First-principles data

According to r2SCAN meta-GGA, a Ga atom (bonded to 4 O at 1.84 to 1.87 Å) in amorphous InGaZnO4 of low density (5.53 g/cm³) (defect-free, quenched sample 5) (remark: such values missed their lab check; a learned potential made the glass; the sign means little, as η is near 1) has a ⁷¹Ga C_Q of 12.7 MHz and a quadrupolar asymmetry of 0.94.